Computed values

* rhombohedral Zn$_4$HgS$_4$Se (space group #160), Ga-for-Hg substitution, 1/4 substitution: DFT-r2SCAN (remark: doubtful: the k-mesh, or the interpolation on it, may be too coarse) doped-site bond distance d$_{avg}$, averaged over the 4 nearest neighbours 2.437 Å